Crystal, Symmetry, System, Theory, Remark, Result
SrPt₂As₂, No. 14, (30-2)-oriented surface, RPBE, -, adsorption energy of atomic oxygen at the GGA-RPBE level 0.292 eV; *OOH adsorption energy ΔE from RPBE 2.66 eV; RPBE-calculated ΔE_ads(O) − ΔE_ads(OOH) -2.36 eV
Cu₂GeSe₂S, No. 44, (010)-oriented surface, RPBE, -, adsorption energy of atomic oxygen at the GGA-RPBE level 2.17 eV; *CO adsorption energy ΔE from RPBE -0.44 eV; RPBE-calculated ΔE_ads(O) − ΔE_ads(CO) 2.61 eV
Zr₃Ga₂, No. 127, "(201)-oriented surface, slab: large", RPBE, -, adsorption energy of atomic oxygen at the GGA-RPBE level -3.009 eV
Rh₆CuGa₅, No. 65, -, RPBE, -, adsorption energy of atomic oxygen at the GGA-RPBE level 0.993 eV; *OOH adsorption energy ΔE from RPBE 3.74 eV; RPBE-calculated ΔE_ads(O) − ΔE_ads(OOH) -2.75 eV
PrNi₂P₂, No. 139, (103)-oriented surface, RPBE, -, adsorption energy of atomic oxygen at the GGA-RPBE level -0.59 eV; adsorption energy of atomic nitrogen at the GGA-RPBE level 0.09 eV; ΔE_N* − ΔE_O* (RPBE) 0.688 eV
La₃Ni₄Si₄, No. 71, "(114)-oriented surface, slab: large", RPBE, -, adsorption energy of atomic oxygen at the GGA-RPBE level -1.72 eV
Ca₅Ir₃O₁₂, No. 189, (10-10)-oriented surface, RPBE, -, adsorption energy of atomic oxygen at the GGA-RPBE level 2.377 eV; *OOH adsorption energy ΔE from RPBE 3.33 eV; RPBE-calculated ΔE_ads(O) − ΔE_ads(OOH) -0.96 eV
α-manganese monoarsenide, No. 194, (10-10)-oriented surface, RPBE, -, adsorption energy of atomic oxygen at the GGA-RPBE level 0.259 eV
Ti2FeCoSb2, R3m, "(11-20) surface, slab: large", RPBE, -, adsorption energy of atomic oxygen at the GGA-RPBE level -1.57 eV
ScTa₅C₅, No. 8, "(131)-oriented surface, slab: large", RPBE, -, adsorption energy of atomic oxygen at the GGA-RPBE level -1.442 eV
famatinite-type Cu₃AsSe₄, -, (102)-oriented surface, RPBE, -, adsorption energy of atomic oxygen at the GGA-RPBE level 1.70 eV; *OH adsorption energy ΔE from RPBE 0.65 eV; RPBE-calculated ΔE_ads(O) − ΔE_ads(OH) 1.05 eV
Pt₃SnBi₂, No. 63, (100)-oriented surface, RPBE, -, adsorption energy of atomic oxygen at the GGA-RPBE level 1.76 eV; *OH adsorption energy ΔE from RPBE 0.79 eV; RPBE-calculated ΔE_ads(O) − ΔE_ads(OH) 0.97 eV
MnFeSi, P3m1, (11-20) surface, RPBE, -, adsorption energy of atomic oxygen at the GGA-RPBE level -0.63 eV; adsorption energy of atomic carbon at the GGA-RPBE level 2.08 eV; ΔE_C* − ΔE_O* (RPBE) 2.708 eV
Nowotny phase Nb₅Si₃N, -, (11-22)-oriented surface, RPBE, -, adsorption energy of atomic oxygen at the GGA-RPBE level -1.59 eV
chalcopyrite CuGaS2, I-42d, (110) surface, RPBE, relaxed again to a volume 9% larger than its try's, adsorption energy of atomic oxygen at the GGA-RPBE level 2.10 eV; *CO adsorption energy ΔE from RPBE -0.44 eV; RPBE-calculated ΔE_ads(O) − ΔE_ads(CO) 2.54 eV
Mg₂Ag₅Cd, No. 12, (31-2)-oriented surface, RPBE, relaxed again to a volume 10% larger than its try's, adsorption energy of atomic oxygen at the GGA-RPBE level 0.51 eV
Ta₃MnFe₈, No. 160, (0001)-oriented surface, RPBE, -, adsorption energy of atomic oxygen at the GGA-RPBE level -1.58 eV; adsorption energy of atomic carbon at the GGA-RPBE level 1.67 eV; ΔE_C* − ΔE_O* (RPBE) 3.25 eV
CoIr, P-6m2, "(0001) surface, slab: large", RPBE, -, adsorption energy of atomic oxygen at the GGA-RPBE level -0.27 eV; *CO adsorption energy ΔE from RPBE -1.65 eV; RPBE-calculated ΔE_ads(O) − ΔE_ads(CO) 1.378 eV
Ta₄CoBe, No. 124, (211)-oriented surface, RPBE, -, adsorption energy of atomic oxygen at the GGA-RPBE level -2.503 eV
Co₂Al₂Si, No. 164, (0001)-oriented surface, RPBE, -, adsorption energy of atomic oxygen at the GGA-RPBE level -0.78 eV; adsorption energy of atomic nitrogen at the GGA-RPBE level -0.05 eV; ΔE_N* − ΔE_O* (RPBE) 0.728 eV
Pt6Cu5In, C2/m, slab: large, RPBE, +1.17 eV and +0.81 eV on other faces, adsorption energy of atomic oxygen at the GGA-RPBE level 1.189 eV
Sm₂Pd₄Ga₃, No. 64, (010)-oriented surface, RPBE, -, adsorption energy of atomic oxygen at the GGA-RPBE level -2.14 eV; *OH adsorption energy ΔE from RPBE -1.90 eV; RPBE-calculated ΔE_ads(O) − ΔE_ads(OH) -0.24 eV
Fe₈Ga, No. 139, (110)-oriented surface, RPBE, -, adsorption energy of atomic oxygen at the GGA-RPBE level -0.67 eV; adsorption energy of atomic carbon at the GGA-RPBE level 1.09 eV; ΔE_C* − ΔE_O* (RPBE) 1.765 eV
Y₂Ta₃Si₄, No. 14, "(110)-oriented surface, slab: large", RPBE, -, adsorption energy of atomic oxygen at the GGA-RPBE level -2.501 eV
Ti2CoNi, P4/mmm, (110) surface, RPBE, -, adsorption energy of atomic oxygen at the GGA-RPBE level -2.38 eV; *CO adsorption energy ΔE from RPBE -1.81 eV; RPBE-calculated ΔE_ads(O) − ΔE_ads(CO) -0.57 eV
Fe₇Ga₃, No. 12, (510)-oriented surface, RPBE, relaxed again to a b axis 9% longer than its try's, adsorption energy of atomic oxygen at the GGA-RPBE level -0.23 eV; adsorption energy of atomic carbon at the GGA-RPBE level 2.10 eV; ΔE_C* − ΔE_O* (RPBE) 2.33 eV
Fe5SiB2, I4/mcm, (001) surface, RPBE, -, adsorption energy of atomic oxygen at the GGA-RPBE level -0.013 eV
Hf₃Ir₂In₃, No. 189, (10-10)-oriented surface, RPBE, -, adsorption energy of atomic oxygen at the GGA-RPBE level -2.19 eV; adsorption energy of atomic nitrogen at the GGA-RPBE level -1.21 eV; ΔE_N* − ΔE_O* (RPBE) 0.985 eV
Ca2RhIrO6, P21/c, (001) surface, RPBE, -, adsorption energy of atomic oxygen at the GGA-RPBE level 1.884 eV; *OOH adsorption energy ΔE from RPBE 3.37 eV; RPBE-calculated ΔE_ads(O) − ΔE_ads(OOH) -1.48 eV
GeAsSe, No. 52, (001)-oriented surface, RPBE, -, adsorption energy of atomic oxygen at the GGA-RPBE level 1.70 eV; *CO adsorption energy ΔE from RPBE -0.02 eV; RPBE-calculated ΔE_ads(O) − ΔE_ads(CO) 1.72 eV
FeCoAl₂, No. 123, "(111)-oriented surface, slab: large", RPBE, -, adsorption energy of atomic oxygen at the GGA-RPBE level -0.76 eV
Pt₃PbP, No. 129, -, RPBE, -, adsorption energy of atomic oxygen at the GGA-RPBE level 0.21 eV; ΔE_C* − ΔE_O* (RPBE) 2.211 eV